Task: estimate the optB88-vdW on rev-vdW-DF2 geometries result for an ordered monolayer of the carboxylic acid C12H25NO2 (R-COOH → RCOO* + ½ H2, R = 11-aminoundecyl) on bare Cu(100) surface (2-molecule cell, 4.51 molecules/nm²) (remark: not checked against measurements).
Answer: reaction energy per molecule relative to the uncoated surface and gas-phase molecules (negative = favorable) -2.38 eV

Task: estimate the rev-vdW-DF2 result for an ordered monolayer of the silanetriol C4H12O3Si (O-H* + R-Si(OH)3 → O-Si(OH)2R* + H2O, R = butyl) on hydroxylated (001) surface of monoclinic HfO2, with 7.6 bridging OH per square nanometre (1-molecule cell, 3.79 molecules/nm²) (remark: not checked against measurements; the silanes aren't cross-linked).
Answer: reaction energy per molecule relative to the uncoated surface and gas-phase molecules (negative = favorable) -1.29 eV and energy change per unit area on reaction of the gas with the uncoated surface (negative if energy is released) -4.9 eV/nm²

Q: What does r2SCAN+rVV10 on rev-vdW-DF2 geometries give for an ordered monolayer of the carboxylic acid C7H5F9O2 (R-COOH → RCOO* + ½ H2, R = 1H,1H,2H,2H-perfluorohexyl) on bare Pt(111) surface (1-molecule cell, 2.5 molecules/nm²) (remark: not checked against measurements)?
A: The reaction energy per molecule relative to the uncoated surface and gas-phase molecules (negative = favorable) is -0.96 eV and the work function of the bare surface is 5.83 eV.

Q: What does optB88-vdW on rev-vdW-DF2 geometries give for an ordered monolayer of the phosphonic acid C11H26NO3P (R-PO(OH)2 → RPO3H* + ½ H2, R = 11-aminoundecyl) on bare Ta(110) surface (2-molecule cell, 3.72 molecules/nm²) (remark: not checked against measurements)?
A: The reaction energy per molecule relative to the uncoated surface and gas-phase molecules (negative = favorable) is -4.52 eV.

Task: estimate the r2SCAN+rVV10 on rev-vdW-DF2 geometries result for an ordered monolayer of the silanetriol C4H12O3Si (O-H* + R-Si(OH)3 → O-Si(OH)2R* + H2O, R = butyl) on OH-saturated 4H-SiC(0001), each outermost Si carrying one OH (1-molecule cell, 4.07 molecules/nm²) (remark: not checked against measurements; on the hexagonally stacked one of this polytype's two terraces; the silanes aren't cross-linked).
Answer: reaction energy per molecule relative to the uncoated surface and gas-phase molecules (negative = favorable) -0.72 eV

Q: What does rev-vdW-DF2 give for an ordered monolayer of the phosphonic acid C6H7O3P (R-PO(OH)2 → RPO3H* + ½ H2, R = phenyl) on adsorbate-free NiAl(110) (2-molecule cell, 4.33 molecules/nm²) (remark: not checked against measurements)?
A: The reaction energy per molecule relative to the uncoated surface and gas-phase molecules (negative = favorable) is -2.55 eV, the energy change per unit area on reaction of the gas with the uncoated surface (negative if energy is released) is -11.0 eV/nm² and the work function of the bare surface is 4.90 eV.

Q: What does optB88-vdW on rev-vdW-DF2 geometries give for an ordered monolayer of the thiol C12H23F3S (R-SH → RS* + ½ H2, R = 12,12,12-trifluorododecyl) on adsorbate-free TiN(100) (2-molecule cell, 3.2 molecules/nm²) (remark: not checked against measurements)?
A: The reaction energy per molecule relative to the uncoated surface and gas-phase molecules (negative = favorable) is -2.60 eV.

Task: estimate the BEEF-vdW on rev-vdW-DF2 geometries result for an ordered monolayer of the carboxylic acid C19H38O2 (R-COOH → RCOO* + ½ H2, R = octadecyl) on adsorbate-free RuAl(110) (1-molecule cell, 3.99 molecules/nm²) (remark: not checked against measurements; r2SCAN+rVV10's magnetism here may be an artefact).
Answer: reaction energy per molecule relative to the uncoated surface and gas-phase molecules (negative = favorable) -2.33 eV and work function of the bare surface 4.90 eV